When KNiGaF₆ (No. 149) (up-up-down magnetic order) is calculated with WC, the magnetic moment per atom is 0.07 μB per atom.

We ran r2SCAN on TiFe₂In (No. 123) (remark: doubtful: it relaxed to a cell whose proportions differ from the given one's by over 8%) and found that its magnetic moment per atom is 0.90 μB per atom.

We ran rSCAN on L12 VPd₃ (+1% biaxial strain in (001), no Poisson relaxation) (remark: doubtful: the cells may be in different spin or electronic states, so their differences needn't come from the stated change) and found that its magnetic moment per atom is 0.35 μB per atom.

We ran r2SCAN on C₂₀H₁₄MnO₁₀ (No. 2) and found that its magnetic moment per atom is 0.11 μB per atom.

We ran PBEsol on Fe₄Pd₄Ni₅ (No. 87) and found that its magnetic moment per atom is 1.26 μB per atom.

When UPt₂Sn (No. 194) (under biaxial strain of +0.8% in the (0001) plane) is calculated with PBEsol+SOC (remark: doubtful), the magnetic moment per atom is 0.14 μB per atom.

When Co₂Al₃Ni₃ (No. 6) (lattice parameters set to Co₂Pd₃Ni₃ values) is calculated with PBEsol, the magnetic moment per atom is 0.28 μB per atom.

When CrPt₅ (No. 123) is calculated with LDA, the magnetic moment per atom is 0.00 μB per atom.

When La₃Cr₂N₆ (No. 139) (AFM, alternating (110) planes) is calculated with AM05, the magnetic moment per atom is 0.00 μB per atom.

We ran BEEF-vdW on V₃Te₄ (No. 12) and found that its magnetic moment per atom is 0.30 μB per atom.

When B2 cobalt monosilicide (under biaxial strain of -1.5% in the (001) plane) is calculated with r2SCAN-L, the magnetic moment per atom is 0.34 μB per atom.

When Mn₈Cr (No. 139) is calculated with BEEF-vdW, the magnetic moment per atom is 0.64 μB per atom.